Formula & Space group & Case & Theory & Remark & Result \\
\hline
Co$_{3}$Al$_{2}$Ga & P-3m1, no. 164 & - & DFT-HSE06 & doubtful: it includes the strain energy of another functional's geometry & energy of mixing from CoAl and CoGa in the Pm-3m structure -1.063 meV/atom \\
Cd$_{2}$SSe & R3m, no. 160 & +3% biaxial strain in the (0001) plane & PBEsol+D3(BJ) & - & computed band gap 0.63 eV \\
Hf$_{3}$SSe$_{2}$Te$_{3}$ & P3m1, no. 156 & -4.5% biaxial strain in the (0001) plane, other dimensions held & MN12-SX & - & density of states within about 0.2 eV of the Fermi level 0.171 states/eV per atom \\
Sc$_{2}$MnFeAu$_{8}$ & I4/mmm, no. 139 & - & PBEsol+SOC & - & computed band gap 0.00 eV \\
Ag4Al3 & Immm & - & DFT-HSE06 & - & density of states within about 0.2 eV of the Fermi level 0.233 states/eV per atom \\
Si$_{4}$CGe$_{3}$ & Amm2, no. 38 & at 12 GPa & DFT-PBEsol & - & volume 16.5 Å³ per atom \\
MgSn & Pm-3m & - & DFT-r2SCAN & - & volume 23.8 Å³ per atom \\
In$_{2}$Ga$_{2}$Sb$_{3}$As & P4mm, no. 99 & - & r²SCAN+SOC & - & volume 25.5 Å³ per atom \\
SrMoF$_{6}$ & C2/m, no. 12 & - & DFT-PBEsol & - & lowest optical phonon at the zone centre (negative if imaginary) 17.75 cm⁻¹ \\
Ni$_{2}$CoGa & F-43m, no. 216 & - & DFT-HSE06 & - & computed band gap 0.00 eV \\
GeClI & Pnma, no. 62 & on the lattice of SnClI & rVV10 & without LO-TO splitting & top optical phonon 267 cm⁻¹ \\
NaGeSb & P3m1, no. 156 & - & PET-MAD-S 1.6+D3(BJ) (machine-learned potential) & - & energy of formation -0.24 eV per atom \\